Calculated properties

With r2SCAN+rVV10, we obtain for a (010)-oriented surface of monoclinic zirconia (slab thickness = 7.8 Å) (remark: doubtful: it includes the strain energy of another functional's geometry) a specific surface energy of 2.81 J/m2. Experiment gives ZrO2 (monoclinic, P21/c) a mean surface energy of 3.4 J/m² (surface enthalpy, anhydrous surface, averaged over facets, calorimetry on nanoparticles).

With DFT (r2SCAN), we obtain for a (11-20)-oriented surface of Nb2CSb MAX phase in P63/mmc (slab thickness = 5.0 Å) a specific surface energy of 1.84 J/m2.

With PET-MAD-S 1.6 (machine-learned potential), we obtain for a (11-20)-oriented surface of ordered Ge0.5Sn0.5C in R3m (slab thickness = 3.4 Å) a specific surface energy of 0.80 J/m2.

With DFT (r2SCAN), we obtain for a (11-20)-oriented surface of AlB2-type Al2Th (slab thickness = 11.0 Å) a specific surface energy of 1.53 J/m2.

With DFT (LDA), we obtain for a (10-10)-oriented surface of TlKCl2 in P-3m1 (slab thickness = 15.0 Å) (remark: doubtful: it includes the strain energy of another functional's geometry) a specific surface energy of 0.22 J/m2.

With DFT (r2SCAN), we obtain for the (010) surface of NiCu5 in C2/m (3.6 Å film) (remark: doubtful: it includes the strain energy of another functional's geometry) a specific surface energy of 1.85 J/m2.

With PET-MAD-S 1.6 (machine-learned potential), we obtain for the (100) surface of Sc2InN3 in C2/m (9.5 Å film) a specific surface energy of 2.43 J/m2.

Calculations on a (110)-oriented surface of Heusler InAu2Lu (slab thickness = 9.8 Å) with DFT-PBEsol (remark: doubtful: it includes the strain energy of another functional's geometry) yield a specific surface energy of 1.35 J/m2.